Within r²SCAN, LuPtIn (#189) is found to have an incompressibility of 118 GPa. Y₂Ni₂Ir₅ (#166) was studied in r²SCAN, where its incompressibility equals 221 GPa. Within r²SCAN, V₃W (#225) is found to have an incompressibility of 189 GPa. Within r²SCAN, NdIr2B2 (Fddd) is found to have an incompressibility of 204 GPa. Within r²SCAN+rVV10, C9H9N3O2 (P-1) is found to have an incompressibility of 15 GPa. Ca₅Ag₄ (#12) was studied in r²SCAN, where its incompressibility equals 32 GPa. Within r²SCAN+rVV10, AgSn₂GeAs₄ (#121) is found to have an incompressibility of 56 GPa. Within r²SCAN, CoRhAl₂ (#123) is found to have an incompressibility of 199 GPa. Within r²SCAN, BaCa₂(AsO₄)₂ (#148) is found to have an incompressibility of 88 GPa. trigonal cesium nitrate was studied in r²SCAN, where its incompressibility equals 21 GPa. Experiment gives it a bulk modulus of 19.2 GPa. Ba2TiRuO6 (Fm-3m) was studied in r²SCAN, where its incompressibility equals 184 GPa. Within r²SCAN, CoIrPt₆ (#139) is found to have an incompressibility of 271 GPa.